DFT results

According to PET-MAD-S 1.6 (machine-learned potential), a sheet of Pb2Sn2SeS3 (remark: doubtful: the cell and its end members may not have kept one structure) has an energy of mixing from PbSnS2 and PbSnSe2 as such sheets of 15.82 meV/atom.
At the PET-MAD-S 1.6 (machine-learned potential) level, a two-dimensional structure of SnPbSeS (remark: doubtful: the cell and its end members may not have kept one structure) shows an energy of mixing from PbSnS2 and PbSnSe2 as such sheets of 10.53 meV/atom.
According to PET-MAD-S 1.6 (machine-learned potential), a sheet of Pb2Sn2Se3S (remark: doubtful: the cell and its end members may not have kept one structure) has an energy of mixing from PbSnS2 and PbSnSe2 as such sheets of 15.18 meV/atom.